rhombohedral Hg₃STe₃Zn (R3m); DFT-PBEsol; bulk elastic modulus: 46 GPa